When the (001) surface of GdMoO4Cl (space group C2/m) is calculated with r2SCAN meta-GGA, the γ_surf is 0.33 J m⁻².
When a (110) slab of α-copper pyrovanadate (slab: large) is calculated with r2SCAN meta-GGA, the r²SCAN adsorption energy of H is -1.10 eV.